DFT results

formula, symmetry, case, method, result
PuGa, I4/mmm, +2.25% uniaxial strain along [110], GGA-PBEsol, net spin moment 2.70 μ_B/atom
Pt7Pd2, P-62m, -, PET-OMat-S (machine-learned potential), enthalpy of formation 0.07 eV/atom
C6H6N2O2Te, P-1, -, rVV10, average electron effective mass 2.14 m_0
GeSi7C2, Imm2, at 6 GPa, GGA-PBEsol, average volume per atom 13.7 Å³/atom
Zr4S5Se2Te, P3m1, -, rev-vdW-DF2, average volume per atom 23.9 Å³/atom
V5CrFe4, P4/mmm, -, GGA-PBEsol, "DOS near EF (about ±0.2 eV) 1.123 states/eV per atom; spin polarization near the Fermi level 53.65 %; largest local magnetic moment (spin contribution) 0.911 Bohr magnetons; magnetocrystalline anisotropy K per atom (K > 0 for an easy axis) -0.001 meV per atom; volumetric magnetocrystalline anisotropy Kmc (positive for easy axis, negative for easy plane) -0.007 MJ/m³; atomic orbital magnetic moment (most magnetic element) 0.011 Bohr magnetons"
Cd2Zn3Ga3, R32, +3% biaxial strain in the (0001) plane, r²SCAN, average volume per atom 17.9 Å³/atom
SrCaN4, C2, at a pressure of 4 GPa, optB88-vdW, DOS near EF (about ±0.2 eV) 0.430 states/eV per atom
Rb3CsAg2Bi2, Pm, -, PET-OMat-S (machine-learned potential), enthalpy of formation -0.31 eV/atom
RhCo6Pt, P4/mmm, -, GGA-PBEsol, enthalpy of formation 0.02 eV/atom
C5H5NO, P41212, at 6 GPa, HSE06+D3, volume change -20.66 %
NiCu2Al4, Cmmm, -, BEEF-vdW, DOS near EF (about ±0.2 eV) 0.200 states/eV per atom; Hill shear modulus 72.11 GPa; Hill Young's modulus EH 179.3 GPa; Hill-averaged Poisson ratio 0.243; longitudinal sound speed in the polycrystalline material 6.576 km s⁻¹; transverse elastic wave velocity in the polycrystal 3.829 km s⁻¹
Cu7S5SeTe, R3m, at a pressure of 12 GPa, GGA-PBEsol, calculated energy band gap 0.00 eV
Zr3Fe8Zn, R3m, FM, GGA-PBEsol, average volume per atom 13.2 Å³/atom
Cs4Ca2Cl4IBr3, Amm2, +0.5% uniaxial strain parallel to [010], HSE06, d_max from Cl to its first coordination shell 2.738 angstrom; mean strain normal to the load axis -0.132 %
Mn2IrCo2CuAl2, I222, -, vdW-DF2, DOS near EF (about ±0.4 eV) 0.593 states/eV per atom; spin polarization near the Fermi level 23.57 %; largest local magnetic moment (spin contribution) 2.874 Bohr magnetons